Simulation summary

Q: What does r2SCAN+SOC give for As3 Ga6 N1 P1 Sb1 (space group Pm, monoclinic) (remark: doubtful: it includes the strain energy of another functional's geometry)?
A: The E_form is -0.31 eV/atom.

Task: estimate the DFT-LDA result for a neutral Se monovacancy in Mo1 S1 Se1 (space group Pmma, orthorhombic) (24-atom host supercell, chemical potentials taken from the elemental phases) (remark: doubtful: it includes the strain energy of another functional's geometry).
Answer: energy of formation 3.23 eV